DFT results

Formula & Symmetry & System & Method & Remark & Result \\
\hline
orthorhombic LaO$_2$ & Immm & titanium on the lanthanum site (TiLa), site fraction 1/10 & HSE06 & doubtful & calculated largest gap near E$_F$ 2.422 eV \\
trigonal Zr$_3$RhCu$_2$Al$_3$ & P31m & neutral aluminum-site vacancy (VAl), vs. pure elements, 27 atoms/cell & r2SCAN & - & formation enthalpy 3.08 eV \\
rhombohedral Ga$_4$AlPSb$_4$ & R3m & zinc on the gallium site (ZnGa) (site 3 of 4), site fraction 1/12 & r2SCAN+SOC & - & average DOS within approximately ±0.4 eV of the Fermi level 0.129 states/eV per atom \\
tetragonal SrCu$_2$O$_2$ & I4$_1$/amd & scandium on the copper site (ScCu), site fraction 1/12 & HSE06 & - & substitutional energy -0.83 eV \\
monoclinic SrV$_2$O$_6$ & C2/m & - & MS0 & doubtful: it includes the strain energy of another functional's geometry & ΔH$_f$ -2.73 eV atom⁻¹ \\
rhombohedral SnGe$_3$Si$_2$N$_8$ & R$\bar{3}$m & - & r2SCAN & - & unit-cell parameter a 5.789 Å; unit-cell edge length c 14.29 Å \\
monoclinic Sr$_2$Ni$_2$Sn$_2$N & C2/m & (010) face, 4.2-Å-thick slab & r2SCAN & - & specific surface energy 1.00 J/m² \\
monoclinic ordered HfS$_{1.2}$Se$_{0.8}$ & C2/m & antimony on the selenium site (SbSe) (site 1 of 2), site fraction 1/12 & r2SCAN+D3(BJ) & - & unit-cell parameter a 13.55 Å; length of lattice vector b 3.677 Å; unit-cell edge length c 14.25 Å; avg. dopant–NN distance (3 neighbors) 2.892 Å; change in average atomic volume -0.264 % \\
monoclinic RhCo$_4$Pt$_3$ & C2/m & (010) face, 5.3-Å-thick slab & PBEsol & - & work function Φ 4.97 eV \\
tetragonal TiAl$_2$ & I4$_1$/amd & (001) face, 12.1-Å-thick slab & r2SCAN+rVV10 & doubtful: it includes the strain energy of another functional's geometry & specific surface energy 1.91 J/m² \\
rhombohedral Y$_3$C & R$\bar{3}$m & (11$\bar{2}$0) face, 3.5-Å-thick slab & optB88-vdW & - & average DOS within approximately ±0.2 eV of the Fermi level 1.188 states/eV per atom \\
rhombohedral Ba$_2$Pt$_6$GaAs & R$\bar{3}$m & - & r2SCAN & - & V/N 21.9 Å³ per atom \\